a-Si3N4 with 4.3 NH2/nm² and 4.3 NH/nm², reaction Mo(CO)6 → Mo(CO)5* + CO at a full inhibitor layer of butanoic acid (bound by nPrCOOH + NH2* → C4H7O2* + NH3; 4.3 per nm²), less one molecule per cell,, 1.16 nm² supercell
functional: HSE06-D3(BJ)//r2SCAN+rVV10
remark: not checked against measurements; an unconfirmed saddle; its edge-sharing tetrahedra may be unusually reactive; one patch of a glass that a learned potential made; the slab has a lower form
apparent barrier (transition state vs. separated reactants): 1.13 eV
ΔE‡ (from the adsorbed state): 1.79 eV
transition-state energy difference between the inhibited and uninhibited surfaces (inhibited − uninhibited, each at its best site): 0.64 eV

ZrO2:Ba (Pca2₁, 3.12% cation-site substitution, 1.56% of O sites vacant for charge balance), uniform switching with polar-spacer interchange, (111) film, ε_biax = +1%, one quasirandom Zr31BaO63 cell
functional: DFT (r2SCAN)
remark: the same calculation in r2SCAN+rVV10 missed its lab check; real films switch at far lower fields
homogeneous-switching coercive field from the path's steepest slope, forward: 8.4 MV/cm
intrinsic E_c from the steepest slope of the path (backward): 7.4 MV/cm

tetragonal KNbO3(001) thin film (space group P4mm) with aluminum (001) top and bottom electrodes shorted together, 17 cation planes thick, ending in KO, fcc Al strained to fit the film, abrupt single-domain model, at the interface that the polarization points toward
functional: r2SCAN+rVV10
remark: not checked against measurements; an electrode reconstructed
density of atomic contacts across the interface between film-side O and electrode-side Al: 6.3 per nm²
closest O(film)···Al(electrode) contact: 1.76 Å
average length of interfacial contacts between O atoms of the film and Al atoms of the electrode: 1.76 Å
density of atomic contacts across the interface between film-side K and electrode-side Al: 31.7 per nm²
closest K(film)···Al(electrode) contact: 3.16 Å
average length of interfacial contacts between K atoms of the film and Al atoms of the electrode: 3.41 Å

the (11-29)[1-100] symmetric tilt grain boundary in hcp Ru
functional: DFT (r2SCAN)
remark: this method missed its lab check
grain boundary energy: 2.138 J/m^2
area-normalised excess volume: 0.32 Å

In-Ga-Zn oxide (amorphous, 1:1:4 metal atomic ratio), O atom (bonded to 1 In and 3 Zn; 3.23 Å from the defect) at interstitial H (charge +1; as a hydroxyl; nearest metals Zn at 2.3 Å, Ga at 2.5 Å, Zn at 2.5 Å, In at 2.6 Å and Zn at 2.9 Å)
functional: HSE06 on r2SCAN geometries
remark: such values missed their lab check; a learned potential made the glass; includes a lasting rearrangement of the glass
¹⁷O C_Q: 1.44 MHz

Al3Ta [I4/mmm], 0.2 at.% excess Al, D022 structure
functional: RPBE + dilute-defect thermodynamics
remark: the same calculation in r2SCAN missed its lab check on diffusion in compounds; a lower path may exist
Q_eff for basal-plane diffusion via Ta vacancies at 300 °C, E_f + E_m: 3.96 eV
Q_2V,eff (⟂ c, 300 °C), E_f,2V + E_m,2V: 3.92 eV

amorphous InGaZnO4 of low density (4.75 g/cm³), O atom (bonded to 1 In, 1 Ga and 2 Zn; 2.60 Å from the defect) at an O vacancy holding two H (charge +2; as one H on metal and a hydroxyl; the missing O was bonded to 2 In, 1 Ga and 1 Zn; nearest metals Ga at 1.9 Å, In at 2.2 Å, In at 2.6 Å, Zn at 2.6 Å and Zn at 3.5 Å)
functional: DFT (r2SCAN)
remark: not checked against measurements; a learned potential made the glass; without the cell's charged background, about 0.2 eV higher per unit of positive charge; with the core hole its sign may differ
initial-state O 1s core-level binding energy shift relative to the O average in the defect-free film: 0.83 eV
O 1s BE shift (initial state only, same atom, defective minus pristine): 0.53 eV

2H-tungsten diselenide, lanthanum atom occupying a tungsten lattice site
functional: DD-RSH-CAM
remark: the carriers may be the host's own; not converged with the cell's size; this method missed its lab check on levels
ZPL energy for electron capture by the 0 charge state: 1.07 eV

In-Ga-Zn oxide (amorphous, 2:2:1 metal atomic ratio), O atom (bonded to 1 In and 2 Ga at 1.85 to 2.11 Å) (the higher in coupling of 2 such), defect-free, melt-quenched sample 5
functional: LAK on r2SCAN geometries
remark: such values missed their lab check; a learned potential made the glass
¹⁷O C_Q: 5.68 MHz

NiSi(010) (clean surface, Pnma indexing, b = shortest axis), Cl atom (bonded to Si of the surface) of reacted SiMe2Cl2 (split into C2H6ClSi (on Ni and Si) and Cl (on Si)), θ = 0.89 nm⁻²
functional: r2SCAN+rVV10
remark: the thin slab distorts; the surface is metastable, as it has a lower form; other products may be lower
d(Cl–Si_surf): 2.11 Å
z − z(top heavy atom of the adsorbate-free surface): 2.0 Å

amorphous SiO2 with 4.1 Si-CH3 per nm², C atom (in a molecule with no bond to the surface; bonded to H and 2 C; one of 4 alike) of intact adsorbed benzotriazole, coverage 0.69 per nm²
functional: HSE06 ΔSCF on r2SCAN+rVV10 geometries
remark: not checked against measurements; one small patch, and a learned potential made the glass
core-level C 1s binding-energy shift (relative to C bonded to H and 2 C in gaseous benzotriazole, 1.38 and 1.41 Å from its heavy neighbours): -1.33 eV

gaseous GaH3(thf), name: trihydrido(tetrahydrofuran)gallium
functional: ωB97X-D3(BJ)
Ga(center)–H(ligand) distance: 1.577 Å
interatomic distance d(Ga-O): 2.111 Å
min ∠H-Ga-H: 118 deg
largest hydrogen–gallium–hydrogen bond angle: 120 deg
minimum bond angle θ(H–Ga–O): 96 deg
maximum bond angle θ(H-Ga-O): 98 deg

gaseous RhOI2⁺, triplet, rearranged, cation of: diiodooxorhodium
functional: PBE0-D3(BJ)//ωB97X-D3(BJ)
remark: the singlet is spin-contaminated, so the true gap is probably about twice this
ΔE_elec(singlet − triplet): 0.31 eV

Mo (110), bare, reaction MoOCl4 → MoOCl3* + Cl* at a full inhibitor layer of aniline (bound by aniline → C6H6N* + ½ H2; 2.6 per nm²), less one molecule per cell,, lateral cell area 1.54 nm², under 10 Pa of gas
functional: transition-state theory on rev-vdW-DF2//r2SCAN+rVV10
remark: not checked against measurements; with estimated vibrations
log10 of the rate constant from the adsorbed state in s⁻¹ at 400 °C: 11.1

amorphous Ga-Zn oxide (Ga:Zn = 1:2), O atom (bonded to 1 Ga and 2 Zn; 2.99 Å from the defect) at an O vacancy holding one H (charge -1; as H on metal; the missing O was bonded to 1 Ga and 3 Zn; nearest metals Zn at 1.5 Å, Zn at 1.6 Å, Zn at 1.8 Å, Zn at 2.0 Å and Zn at 3.3 Å)
functional: HSE06 on r2SCAN geometries
remark: such values missed their lab check; a learned potential made the glass; metals trap two of the electrons, and in HSE06 such forms are almost never as stable as charge +1; the sign means little, as η is near 1
¹⁷O C_Q: -4.07 MHz

m-HfO2(001)/a-SiO2 heterostructure, O atom (bonded to 1 Si at 1.66 Å and 1 Hf at 1.98 Å with an angle of 104°; 2.1 Å from the defect's centre; 0.7 Å into the amorphous SiO2 from the interface) at interstitial H (charge -1; 2.3 Å into the amorphous SiO2 from the interface) in a stack
functional: hybrid DFT (HSE06)
remark: one small model of the interface; includes a wider rearrangement of the stack; atoms move off their sites
IAO atomic charge of oxygen in the electronic ground state: -0.85 e

Cu2O(100) with 5.6 bridging OH per nm² (a model of copper's native oxide), reaction C4H10O3P* + H2O → BuPO3H2 + OH* at a full inhibitor layer of butylphosphonic acid (bound by BuPO3H2 + OH* → PC4H10O3* + H2O; 5.6 per nm²), 1.43 nm² cell
functional: r2SCAN+rVV10
remark: this method missed its lab check on layers' densities and losses; a higher saddle may lie on the way
ΔE‡ (from the adsorbed state): 1.26 eV
apparent barrier (transition state vs. separated reactants): 1.10 eV

AlMe3 adsorbed on the bare copper (111) surface, intact molecule, surface coverage 1.14 nm^-2
functional: rev-vdW-DF2
remark: the same calculation in r2SCAN+rVV10 missed its lab check; counts from the monomer, though the vapour can be largely dimers
E_slab+ads − E_slab − E_ads,free: -0.78 eV

antipolar Pbca ZrO2 co-doped with 6.25% Y and 3.12% Ge on the cation sublattice and charge-compensated by 1.56% vacancies on the O sublattice, no applied stress, one SQS realization with cell contents Zr29Y2GeO63
functional: DFT (LDA)
remark: not checked against measurements
energy referenced to the polar Pca21 structure: -6.0 meV per formula unit

Al3Sc (scandium trialuminide) [No. 221], V_Al–Cl complex, Cl coordinated by 8 Al and 4 Sc
functional: DFT (r2SCAN)
Cl vibrational energy ħω (lowest of three modes, frozen host lattice): 7 meV
ħω_2 of Cl in the frozen host (ω_1 ≤ ω_2 ≤ ω_3): 7 meV
highest of the three localised-mode energies of chlorine (frozen host): 17 meV

the aqueous cleavage of the Sn-O bond of Sn(CH3)(OH)2-OSn(OH)2CH3 (a cluster model of a tin-oxo resist) by HCl, 3 further explicit waters, etchant at 1 mol/L, its parts already together, a path on which the metal first binds the new group
functional: ωB97M-V/SMD//B3LYP-D4
remark: this method missed its lab check; the change with temperature is unreliable; the metal has fewer neighbors than in many solids, so may react far more easily than its film; the metal may hold too few waters; ωB97M-V's barriers on metals are below measured ones; forms with a further bridge, which can be much lower, were left out
effective activation Gibbs energy at 80 °C (maximum rise above the lowest preceding minimum, reactants included): 32.9 kJ/mol
per-bond log10 TST rate (rate in s⁻¹) for 1 M preassociated etchant at T = 80 °C: 8.0

reaction CHNH* → CH* + NH* on Si-terminated PtSi(011) (axes b < a < c)
functional: rev-vdW-DF2
remark: this method missed its lab check
activation energy (E_a) relative to the adsorbed reactant state: 2.06 eV

a-Al2O3 between molybdenum (110) contacts, Mo atom (bonded to 14 Mo at 2.71 to 3.17 Å; 4.4 Å into the electrode from the electrode's outer plane) in a stack
functional: LAK ΔSCF on r2SCAN geometries
remark: atoms' shifts narrowly missed their lab check; one small model of the interface; the stack has a lower, rebuilt form
Mo 3d5/2 core-electron binding energy (CEBE) from the Fermi level, with one-line calibration to experiment: 228.13 eV
relative Mo 3d binding energy (mean line inside the electrode set to zero): 0.00 eV

Ni_i in amorphous Si3N4, q = +2 e, Fermi level in mid-gap, arithmetic mean over the global-minimum sites of the cells
functional: r2SCAN+rVV10 on r2SCAN geometries
remark: not checked against measurements; a learned potential made the glass; the guest binds to a flaw of the glass in some cells
heat of solution relative to bulk Ni: 2.43 eV
solution energy with a gas-phase Ni atom as reference: -2.42 eV

MgO (magnesium oxide), manganese atom occupying a magnesium lattice site, +2 charge state with 3 unpaired e⁻, excluding scattering by free carriers
functional: HSE06 (partly with r2SCAN force constants) + T-matrix and Boltzmann transport
remark: the same calculation in r2SCAN missed its lab check on dopants that give free carriers; the defect's scattering is probably a little low; leaves out scattering by the defect's spin or reorientation
lattice thermal conductivity at 300 K for a defect concentration of 1 × 10¹⁷ cm⁻³: 54.8 W/(m K)
lattice thermal conductivity at 300 K for a defect concentration of 1 × 10¹⁸ cm⁻³: 54.7 W/(m K)
phonon contribution to the thermal conductivity at 300 K with 1 × 10¹⁹ defects per cm³: 53.5 W/(m K)
κ_ph (T = 300 K, N_def = 1 × 10²⁰ cm⁻³): 45.5 W/(m K)
300 K lattice thermal conductivity at a defect density of 1E21 cm-3: 26.8 W/(m K)

InP (indium phosphide), carbon atom occupying a phosphorus lattice site, charge state -1
functional: hybrid DFT (HSE06)
interatomic separation r(C-In) for the 4 In atoms closest to C: 2.24 Å
force constant k of the C–In stretch (4 nearest In atoms): 6.8 eV/Å²

W (110), bare, MoOF4 adsorbed on a full inhibitor layer of acetylacetone (enol) (bound by Hacac → C5H7O2* + ½ H2; 2.7 per nm²), less one molecule per cell,, lateral cell area 1.48 nm², under 10 Pa of gas
functional: transition-state theory on r2SCAN+rVV10
remark: not checked against measurements; with estimated vibrations
log₁₀ of the equilibrium fractional surface coverage of the undissociated molecule at 400 °C, reactions excluded: 0.0

gaseous SnH2F, name: fluorodihydridotin
functional: ωB97M-V without VV10//ωB97X-D3(BJ)
μ: 2.76 D

a-Al2O3 with an OH site density of 7.2 sites/nm², reaction [C4H4N]* + MoO2Cl2 → Cl* + [C4H4N]MoO2Cl at a full inhibitor layer of pyrrole (bound by pyrrole + OH* → C4H4N* + H2O; 2.7 per nm²), less one molecule per cell,, lateral cell area 1.11 nm², under 10 Pa of gas
functional: transition-state theory on optB88-vdW//r2SCAN+rVV10
remark: not checked against measurements; from a constrained structure, not a true saddle; one patch of a glass that a learned potential made; the slab has a lower form; with estimated vibrations
log10(net TOF / s⁻¹) at 250 °C, without competing reactions: -1.6
log10(net TOF / s⁻¹) at 400 °C, without competing reactions: -1.3
log10(net TOF / s⁻¹) at 550 °C, without competing reactions: -1.1

freestanding (010)-oriented ZrO2 thin film 8 cation layers thick, cut from the ferroelectric orthorhombic Pca2_1 phase, polar axis ∥ c, uncapped, with in-plane lattice relaxation, areas quoted as cut
functional: r2SCAN+rVV10
remark: not checked against measurements; the k-mesh can miss a band edge
average bulk-based EA of the two surfaces: 3.29 eV

gaseous WF5(OiPr)⁺, doublet, cation of: pentafluoro(isopropoxo)tungsten
functional: ωB97X-D3(BJ)
remark: the ion is at best metastable
maximum bond angle θ(F-W-O): 176 deg

tetragonal (P42/nmc) HfO2 with Si on 6.25% of the cation sites, clamped to the polar phase's (111) plane at 0% biaxial strain, in its own lowest orientation, one quasi-random Hf30Si2O64 cell
functional: HSE06 on r2SCAN+rVV10 geometries
remark: not checked against measurements; the tetragonal cell is distorted, and is tetragonal only on average
computed band gap E_g (counting any defect levels): 6.28 eV